Calculated properties

At the PBEsol on HSE06 bands with spin–orbit coupling level, tetragonal GeSi$_5$ (I$\bar{4}$m2) (remark: doubtful) shows an electron mobility (∥ c, 300 K) of 1106 cm²/(V s) and a μ$_n$ (∥ stress, 300 K) of 1106 cm²/(V s).